Q: What does B3LYP-D4/C-PCM with 12 explicit outer waters give for Ce(C₂H₄NO₂)(OH)(H₂O)₅⁺ (aq) (dodecahedral, doublet, ligand bound by 1 amine N and 1 carboxyl O; ligand, in any protonation state: glycinate)?
A: The no. of H-bonds donated to outer H₂O is 10 and the total number of HBs accepted from the outer solvating waters is 7.